DFT results

## Sr2Cd2SiGe (space group P4mm)
HSE06 results
lowest q = 0 optical phonon frequency ν_opt (minus sign if imaginary): 76.04 cm^-1

## rhombohedral BiFeO3 (space group R3c), -1% biaxial strain in the (0001) plane
HSE06 results
net magnetic moment μ: 0.00 Bohr magnetons per atom
measured: BiFeO3 (perovskite): saturation moment per atom 0.01 μB (in a saturating field, 5 K, weak ferromagnetism of canted antiferromagnet, epitaxial film, SQUID magnetometry)